Calculated properties

ScZr₃ intermetallic (Pmm2)
functional: r2SCAN meta-GGA
imaginary part of the interband dielectric function at 0.5 eV: 64
imaginary part of the interband dielectric function at 0.75 eV: 57
imaginary part of the interband dielectric function at 1 eV: 42
imaginary part of the interband dielectric function at 1.25 eV: 36
imaginary part of the interband dielectric function at 1.5 eV: 28
imaginary part of the interband dielectric function at 2 eV: 27

Mg6PtCu2 (Immm)
functional: r2SCAN meta-GGA
imaginary part of the interband dielectric function at 3 eV: 6.7
imaginary part of the interband dielectric function at 5 eV: 3.1

InGa₅ intermetallic (Immm)
functional: r2SCAN meta-GGA
imaginary part of the interband dielectric function at 3 eV: 9.3
imaginary part of the interband dielectric function at 5 eV: 1.8

lanthanum copper indium germanide (LaCu₂InGe) (P4/nmm)
functional: r2SCAN meta-GGA
imaginary part of the interband dielectric function at 0.5 eV: 37
imaginary part of the interband dielectric function at 0.75 eV: 33
imaginary part of the interband dielectric function at 1 eV: 23
imaginary part of the interband dielectric function at 1.25 eV: 16
imaginary part of the interband dielectric function at 1.5 eV: 10
imaginary part of the interband dielectric function at 2 eV: 16

palladium copper phosphide (PdCuP) (F4̄3m)
functional: r2SCAN meta-GGA
imaginary part of the interband dielectric function at 0.5 eV: 38
imaginary part of the interband dielectric function at 0.75 eV: 9.6
imaginary part of the interband dielectric function at 1 eV: 4.8
imaginary part of the interband dielectric function at 1.25 eV: 2.6
imaginary part of the interband dielectric function at 1.5 eV: 1.4
imaginary part of the interband dielectric function at 2 eV: 0.91

Sc₃RuPt₂ intermetallic (P3̄m1)
functional: r2SCAN meta-GGA
imaginary part of the interband dielectric function at 0.5 eV: 90
imaginary part of the interband dielectric function at 0.75 eV: 24
imaginary part of the interband dielectric function at 1 eV: 17
imaginary part of the interband dielectric function at 1.25 eV: 14
imaginary part of the interband dielectric function at 1.5 eV: 12
imaginary part of the interband dielectric function at 2 eV: 8.1

TiPd₅Au₆ intermetallic (Cmmm)
functional: r2SCAN meta-GGA
imaginary part of the interband dielectric function at 0.5 eV: 82
imaginary part of the interband dielectric function at 0.75 eV: 57
imaginary part of the interband dielectric function at 1 eV: 47
imaginary part of the interband dielectric function at 1.25 eV: 57
imaginary part of the interband dielectric function at 1.5 eV: 41
imaginary part of the interband dielectric function at 2 eV: 23

ScFe₃Rh₄ intermetallic (P4/mmm)
functional: r2SCAN meta-GGA
imaginary part of the interband dielectric function at 3 eV: 20
imaginary part of the interband dielectric function at 5 eV: 7.5

SrBi₃ intermetallic (Pm3̄m)
functional: r2SCAN+rVV10
imaginary part of the interband dielectric function at 3 eV: 6.2
imaginary part of the interband dielectric function at 5 eV: 4.2

HfPdAl intermetallic (P6̄2m)
functional: r2SCAN meta-GGA
imaginary part of the interband dielectric function at 3 eV: 13
imaginary part of the interband dielectric function at 5 eV: 11

Y₄Mg₃Ag intermetallic (P4/mmm)
functional: r2SCAN meta-GGA
imaginary part of the interband dielectric function at 0.5 eV: 50
imaginary part of the interband dielectric function at 0.75 eV: 28
imaginary part of the interband dielectric function at 1 eV: 22
imaginary part of the interband dielectric function at 1.25 eV: 18
imaginary part of the interband dielectric function at 1.5 eV: 18
imaginary part of the interband dielectric function at 2 eV: 15

CaAu₂In₃ intermetallic (Pmc2₁)
functional: r2SCAN meta-GGA
imaginary part of the interband dielectric function at 3 eV: 11
imaginary part of the interband dielectric function at 5 eV: 3.3